Simulation summary

compound  symmetry  system  theory  remark  result
cubic Ta6AlGe  Pm-3  neutral germanium-on-tantalum antisite, relative to the pure elements, supercell of 32 atoms  DFT-PBEsol  -  formation energy -0.3 eV
orthorhombic YbAu3  Pmmn  (100) face, t_film = 4.9 Å  DFT-HSE06  -  theoretical band gap 0.0 eV
orthorhombic BaSrCdAs2  Cmc2_1  -  DFT-r2SCAN  -  theoretical band gap 1.0 eV
orthorhombic Sr2CaAu  Pnma  (110) face, t_film = 9.4 Å  r2SCAN+D3(BJ)  -  surface energy 0.6 J/m²
Sc3CoCu2  Cmmm  (010) surface, 13.4 Å film  DFT-PBEsol  doubtful  largest spin moment on one atom 0.314 μB
monoclinic CuIn3  P2_1/m  (010) face, t_film = 15.8 Å  DFT-r2SCAN  -  mean distance to the nearest neighbour 2.738 Å; distance between the film's outermost nuclei 15.02 Å; shortest distance between two atoms 2.694 Å
trigonal Mg2Ag3In  P-3m1  (11-20) face, t_film = 7.0 Å  DFT-r2SCAN  doubtful  density of states within about 0.2 eV of the Fermi level 0.413 states/eV per atom
monoclinic SrAl12  C2/m  gallium substituting for aluminum (site 3 of 3), sublattice concentration 1/24  DFT-HSE06  -  density of states within about 0.4 eV of the Fermi level 0.362 states/eV per atom
Ti2GaC  R3m  (11-20) surface, 7.6 Å film  DFT-r2SCAN  -  mean distance to the nearest neighbour 2.193 Å; distance between the film's outermost nuclei 6.043 Å; shortest distance between two atoms 1.991 Å
Nb2InC MAX phase  -  aluminum substituting for indium, sublattice concentration 1/8  DFT-PBEsol  -  lattice constant a 3.157 Å; lattice constant c 14.25 Å; mean distance from the doped site to its 12 nearest neighbours 3.062 Å; change in volume per atom -0.856 %
Co3Pt4Ni2  -  (100) film, about 8 Å thick (on the ordered crystal's own axes), with Pd for the outermost Pt  DFT-r2SCAN  -  work function 4.3 eV
PdNi2Zn3  -  (110) surface slab, ca. 8 Å thick, outermost nickel exchanged for manganese  DFT (LDA)  -  work function 4.7 eV
half-Heusler TiPtGe  -  molybdenum substituting for platinum, sublattice concentration 1/8  PBEsol+DMFT  -  largest lasting moment of a d shell in the paramagnet 0.341 μB; largest instantaneous moment of a d shell 1.757 μB
monoclinic InAlGaBP4  Pm  -  DFT (LDA)  -  energy of mixing from InAl2BP4 and InGa2BP4 in the Amm2 structure 0.046 meV/atom
cubic HfCoNiZn  F-43m  -  DFT-PBEsol  -  volume 13 Å³ per atom
triclinic In2Ga6P3As5  P1  neutral arsenic-on-gallium antisite (site 4 of 6), relative to the pure elements, supercell of 32 atoms  SevenNet-l3i5 (machine-learned potential)  -  formation energy 1.1 eV